DFT results

Q: What does revPBE give for CaZn2Cu3 (No. 65) (remark: doubtful: it includes the strain energy of another functional's geometry)?
A: The enthalpy of mixing ΔH_mix from the P6/mmm end members CaZn5 and CaCu5 is -33.99 meV/atom.